Zn-Zr co-doped wurtzite AlN with 16.7% Zn and 16.7% Zr on the cation sites ((0001) film, ε_xx = ε_yy = -2%, single SQS cell (Al₃₂Zn₈Zr₈N₄₈)) was studied in DFT-PBEsol (remark: not checked against measurements), where its longitudinal bulk acoustic wave velocity along the c axis, open circuit equals 8.52 km/s.

Within r2SCAN+rVV10//rev-vdW-DF2, CH₂NC/Cu(111) (remark: the same calculation in rev-vdW-DF2 missed its lab check) is found to have an E_form (ref. CH₄(g), NH₃(g), H₂(g)) of 4.54 eV.

oxygen-deficient Mg-doped rutile TiO₂ (1 Ti-site Mg and 1 O vacancy in 8 f.u.) (most stable ordering in the search, (110) layer under +2% equibiaxial strain, P1 phase, a ≤ b along the ideal rutile axes, evaluated for one domain at constant strain and 0 K) was studied in DFT (LDA) (remark: the same calculation in r2SCAN+rVV10 missed its lab check; for one orientation of the dopants; the cell is polar, so this may be a frozen ferroelectric's response; r2SCAN+rVV10 missed a lab check of how strain shifts anatase's soft mode; undoped rutile TiO2 comes out much too soft), where its out-of-plane induced polarization at 1 MV/cm (softer sense) equals 4.08 μC cm⁻² and its volumetric energy storage density (ESD) at 1 MV/cm across the film thickness in the softer bias polarity equals 2.04 J/cm³.

Within rev-vdW-DF2//r2SCAN+rVV10, the reaction Hf(NMe2)4 → C8H23HfN4* + H* (by C-H scission; Hf(NMe2)4 = tetrakis(dimethylamido)hafnium) at a full inhibitor layer of butyl(dimethylamino)dimethylsilane (bound by SiMe2(nBu)(NMe2) → SiC8H20N* + ½ H2; 2.0 per nm²), less one molecule per cell, on bare W(110) (1.48 nm² cell) (remark: not checked against measurements) is found to have an apparent activation energy relative to the separated reactants of 0.10 eV, an E_TS − E_IS, with the adsorbed state as initial state (IS) of 0.83 eV and a ΔE_TS, inhibited minus uninhibited surface, each at its best site of 3.14 eV.

Within PBEsol + Boltzmann transport with a constant relaxation time, ScAuAl [P-62c] (r2SCAN structure) (remark: the same calculation in r2SCAN missed its lab check on Hall coefficients for a constant mean free path; so anisotropic that a polycrystal's value can lie far from the mean) is found to have an ordinary R_H at 295 K (H ∥ a, low-field limit, negative if electron-like) of 2.39 ×10⁻¹⁰ m³/C, a low-field ordinary Hall coefficient R_H at 295 K for B ∥ c of 44.6 ×10⁻¹⁰ m³/C and a direction-averaged initial slope dρ_H/dB of the ordinary Hall resistivity at 295 K (negative if electron-like) of 16.5 ×10⁻¹⁰ m³/C.

A Si atom (bonded to 3 H, and to 2 Ni of the surface; one of 2 alike) of intact adsorbed Si2H6 on clean (010) face of orthorhombic NiSi (Pnma, shortest axis b) (adsorption density 0.89 nm⁻²) was studied in r2SCAN ΔSCF on r2SCAN+rVV10 geometries (remark: not checked against measurements; the thin slab distorts; the surface is metastable, as it has a lower form; at best metastable, as a reacted form is lower), where its work-function-corrected Si 2p3/2 BE shift (adsorbate-free surface Φ added) relative to Si bonded to 3 H and Si in gas-phase Si₂H₆ equals -2.00 eV, its initial-state component of the Si 2p3/2 binding-energy shift with respect to Si bonded to 3 H and another Si in the free Si₂H₆ molecule (vacuum-referenced by adding the adsorbate-free surface's work function) equals 0.87 eV and its core-hole screening contribution to the Si 2p3/2 XPS shift from Si coordinated to 3 H and Si in Si₂H₆ vapor with the pre-adsorption surface work function added equals -2.87 eV.

Within r2SCAN on HSE06 geometries, Cu on Ti's site in anatase TiO2 [I41/amd] (charge +2, spin 5/2, about Cs symmetry, nucleus: O with 3 Ti at 1.91 to 2.01 Å, 3.78 Å from the atom with the most spin, mean of 2 alike) (remark: a lower, rearranged state exists) is found to have a ¹⁷O quadrupole coupling constant of -1.05 MHz and a spin density integrated over the atom's Voronoi cell of 0.053 electrons.

The reaction Si4H10(g) → Si2H5* + Si2H5* (dissociative adsorption; the two halves go to facing atoms of two dimer rows) at whichever two nearby dimer atoms give the lowest path (bare Si and bare Si) on clean Si(001)-2×1 (2.36 nm² cell) was studied in RPBE//r2SCAN+rVV10 (remark: not checked against measurements), where its reactant adsorption energy (negative if bound) equals 0.17 eV and its reaction energy relative to the separated reactants, product at the best site found equals -1.52 eV.

Within r2SCAN+rVV10//rev-vdW-DF2, the reaction Al(CH3)3F* → Al(CH3)3* + F* on Al-terminated Al3Ta(110) (remark: this method puts whole depositions too far uphill) is found to have an energy change of the surface reaction, each species adsorbed on its own of -0.17 eV.

germanium (space group Fd-3m) substitutionally doped with phosphorus to 2.0×10²⁰ atoms/cm³ (0.463 atomic percent) (neutral dopants in a periodic supercell, undoped r2SCAN lattice parameters, without SOC, CBM taken at L) was studied in DFT (r2SCAN) (remark: not checked against measurements; the sampled k-points may miss some valleys), where its electron Fermi energy referenced to the conduction band edge equals 0.202 eV.

A Si atom (bonded to 1 O at 1.66 Å, 1 N at 1.70 Å and 2 Si at 2.35 to 2.37 Å; bonded to the added N; 2.7 Å into the Si from the interface) at a regular Si-Si bond with added NH (charge 0; 1.4 Å into the Si from the interface) in a stack of model 2 of the SiO₂/Si(001) interface was studied in hybrid DFT (HSE06) (remark: one small model of the interface), where its q_Si (IAO, ground state) equals 0.98 e.

The reaction [C5H7O2]* + Ru(tmm)(CO)3 → [C5H7O2]Ru(tmm)(CO)2* + CO (Ru(tmm)(CO)3 = tricarbonyl(trimethylenemethane)ruthenium) at a full inhibitor layer of acetylacetone (enol) (bound by Hacac + OH* → C5H7O2* + H2O; 2.8 per nm²), less one molecule per cell, on Cu native-oxide surrogate, Cu₂O(100) with 5.6 bridging OH per square nanometer (slab cell with a surface area of 1.43 nm²) was studied in rev-vdW-DF2//r2SCAN+rVV10 (remark: not checked against measurements; the separated products may be too high), where its E(separated products) − E(separated reactants) equals 1.24 eV.

Within HSE06 on r2SCAN geometries, an O atom (bonded to 2 Ga and 2 Zn; 2.70 Å from the defect) at an O vacancy holding one H (charge +1; as H on metal; the missing O was bonded to 1 In and 3 Zn; nearest metals Zn at 1.9 Å, Zn at 1.9 Å, Zn at 2.3 Å, In at 2.4 Å and Ga at 3.6 Å) in a-InGaZnO₄ obtained at a quenching rate of 270 K ps⁻¹ (remark: such values missed their lab check; a learned potential made the glass) is found to have a ¹⁷O C_Q of -2.71 MHz.

the aqueous cleavage of the Si-O bond of Si(OSiH3)(OH)2-OSiH3 (a cluster model of SiO2) by water (helped by NH4⁺) (3 additional explicit H₂O, etchant at 1 mol L⁻¹, associative reaction path) was studied in ωB97M-V/C-PCM//B3LYP-D4 (remark: this method missed its lab check), where its ΔG_PC relative to isolated reactants (T = 25 °C) equals 42.1 kJ/mol.

Within DFT (LDA), sphalerite-type AlN with Er occupying 8.33% of the cation sublattice (0 GPa, Al₄₄Er₄N₄₈ quasirandom supercell, single configuration) (remark: the same calculation in HSE06 missed its lab check; 4f levels left out) is found to have a calculated energy band gap (counting any defect levels) of 2.98 eV.

gaseous SiH2(OH2)⁺ (doublet, cation of: aquadihydridosilicon) was studied in ωB97X-D3(BJ), where its ZPVE equals 1.106 eV, its minimum harmonic frequency ω_min equals 151 cm-1 and its highest normal-mode frequency (harmonic) equals 3804 cm-1.